Computed values

Task: estimate the MACE-MPA-0 (machine-learned potential) result for the (110) ZrSnS₄ surface (Imma, orthorhombic) (5.1 Å film).
Answer: surface energy σ 0.34 J/m²

Task: estimate the HSEsol result for the (11-20) surface of RuNi (P3m1) (6.6 Å film) (remark: doubtful: it includes the strain energy of another functional's geometry).
Answer: surface energy σ 3.16 J/m²

Q: What does SOGGA give for the (11-20) surface of Cd2SnS2Se (P3m1) (9.9 Å film) (remark: doubtful: it includes the strain energy of another functional's geometry)?
A: The surface energy σ is 0.54 J/m².

Task: estimate the PET-OMat-S (machine-learned potential) result for the (001) TiVGe surface (P4/nmm, tetragonal) (14.0 Å film).
Answer: surface energy σ 1.69 J/m²

Task: estimate the r²SCAN result for the (001) surface of SrHN (Cmcm) (8.1 Å film).
Answer: surface energy σ 0.39 J/m²

Q: What does SevenNet-0 (machine-learned potential) give for the (100) HfPd₂Cu surface (I4/mmm, tetragonal) (3.9 Å film)?
A: The surface energy σ is 1.55 J/m².

Q: What does GGA-PBEsol give for the (001) facet of Mn (manganese) (Cmcm, orthorhombic) (13.1 Å film) (remark: doubtful)?
A: The surface energy σ is 3.46 J/m².

Task: estimate the r²SCAN+D3(BJ)-ATM result for the (11-20) NaBC surface (P6₃/mmc, hexagonal) (7.0 Å film).
Answer: surface energy σ 1.69 J/m²

Task: estimate the HSE result for the (100) ZrTa₂N surface (P4/nmm, tetragonal) (9.9 Å film) (remark: doubtful: it includes the strain energy of another functional's geometry).
Answer: surface energy σ 2.66 J/m²

Q: What does PET-OMat-S (machine-learned potential) give for the (11-20) surface of CoNiCu2 (R3m) (7.4 Å film)?
A: The surface energy σ is 2.06 J/m².

Task: estimate the r²SCAN result for the (11-20) Mn₄ZnGaC₂ surface (P-6m2, hexagonal) (4.3 Å film) (remark: doubtful).
Answer: surface energy σ 1.97 J/m²

Q: What does HSE give for the (010) Ca₄AuAgN₂ surface (Amm2, orthorhombic) (7.0 Å film) (remark: doubtful: it includes the strain energy of another functional's geometry)?
A: The surface energy σ is 1.15 J/m².

Q: What does r²SCAN give for the (110) ordered CoGe₀.₂Si₀.₈ surface (P4/m, tetragonal) (18.1 Å film)?
A: The surface energy σ is 0.65 J/m².

Q: What does HSE12s give for the (001) FeIr₂ surface (C2/m, monoclinic) (12.1 Å film) (remark: not the ground state; doubtful: it includes the strain energy of another functional's geometry)?
A: The surface energy σ is 2.84 J/m².

Task: estimate the r²SCAN result for the (10-10) LaPdAg₂In₄ surface (R-3m, rhombohedral) (5.4 Å film).
Answer: surface energy σ 0.77 J/m²

Q: What does HSE give for the (100) MgZr₂Sn surface (I4/mmm, tetragonal) (8.6 Å film) (remark: doubtful: it includes the strain energy of another functional's geometry)?
A: The surface energy σ is 1.40 J/m².